methylated amorphous SiO2 (a model of SiOCH), with 2.8 Si-CH3 and 1.4 OH per nm², reaction O-H* + Ru(dmpd)2 → O-Ru(dmpd)* + Hdmpd (Ru(dmpd)2 = bis(2,4-dimethylpentadienyl)ruthenium) at a full inhibitor layer of (dimethylamino)trimethylsilane (bound by SiMe3(NMe2) + H* → SiC3H9* + C2H7N; 0.7 per nm²), 1.45 nm² cell, gas at 10 Pa by transition-state theory on ωB97M-V//r²SCAN+rVV10 (remark: not checked against measurements; one patch of a glass that a learned potential made; the slab may have a lower form; with estimated vibrations) -> Arrhenius activation energy for reaction from the adsorbed state (250 °C) 1.68 eV, log10 of the forward rate constant from the adsorbed state (s⁻¹) at 250 °C -2.2, log k$_b$ (base 10, backward reaction, s⁻¹) at 250 °C 7.0, −k$_B$ d ln k$_{des}$/d(1/T) of the gaseous product at 250 °C 0.78 eV, log10(k$_{des}$/s⁻¹) of the gaseous product at 250 °C 12.3, lg of the reactive collision probability at the surface at 250 °C -15.1
amorphous Si3N4 with 4.3 NH2 and 4.3 NH per nm², reaction N-H* + MoCl5 → N-MoCl4* + HCl at a full inhibitor layer of hexafluoroacetylacetone (enol) (bound by Hhfac + NH2* → C5HO2F6* + NH3; 1.7 per nm²), less one molecule per cell,, 1.16 nm² cell, gas at 10 Pa by transition-state theory on rev-vdW-DF2//r²SCAN+rVV10 (remark: not checked against measurements; its edge-sharing tetrahedra may be unusually reactive; one patch of a glass that a learned potential made; the slab has a lower form; with estimated vibrations) -> Arrhenius activation energy for reaction from the adsorbed state (400 °C) 1.09 eV, log10 of the forward rate constant from the adsorbed state (s⁻¹) at 400 °C 5.0, log k$_b$ (base 10, backward reaction, s⁻¹) at 400 °C 10.4, lg of the reactive collision probability at the surface at 400 °C -4.8
bare W(110), reaction [C4H9O3P]H* + HfCp2Me2 → [C4H9O3P]Hf(C5H5)2Me* + CH4 (HfCp2Me2 = bis(cyclopentadienyl)dimethylhafnium) at a full inhibitor layer of butylphosphonic acid (bound by BuPO3H2 → PC4H10O3* + ½ H2; 5.4 per nm²), less one molecule per cell,, 1.48 nm² cell, gas at 10 Pa by transition-state theory on r²SCAN+rVV10 (remark: not checked against measurements; its electronic state is in doubt; the reference layer relaxed to a lower form; with estimated vibrations) -> Arrhenius activation energy for reaction from the adsorbed state (250 °C) 1.67 eV, log10 of the frequency factor for reaction of the adsorbed molecule in s⁻¹ at 250 °C 10.0, log10 of the forward rate constant from the adsorbed state (s⁻¹) at 250 °C -6.0
amorphous Al2O3 with 7.2 OH per nm², reaction O-H* + hexyne → O-(hexyne·H)* (hexyne = 3-hexyne), 1.11 nm² cell, gas at 10 Pa by transition-state theory on rev-vdW-DF2//r²SCAN+rVV10 (remark: this method missed its lab check on sticking probabilities; a lower path may exist; includes a surface proton's move; one patch of a glass that a learned potential made; the slab has a lower form) -> Arrhenius activation energy for reaction from the adsorbed state (250 °C) 1.45 eV, log10 of the forward rate constant from the adsorbed state (s⁻¹) at 250 °C -2.9, log k$_b$ (base 10, backward reaction, s⁻¹) at 250 °C 0.6, log₁₀ of the forward reaction rate per surface site (s⁻¹) at 250 °C, back reaction ignored -9.8